Simulation summary

Task: estimate the GAM result for RbTiSe2(001) [C2/c, monoclinic] (thickness t = 5.5 Å).
Answer: E_vac − EF 3.97 eV